Simulation summary

When a C atom (bonded to H, O and 2 C) of intact adsorbed iPrOH on bare C54-TiSi2(001) (coverage 0.64 per nm²) is calculated with r2SCAN ΔSCF on r2SCAN+rVV10 geometries (remark: its lab check passed, but had no case like this; the thin slab distorts; the surface is metastable, as it has a lower form), the BE(C 1s) relative to the Fermi edge with single-line experimental calibration is 287.58 eV.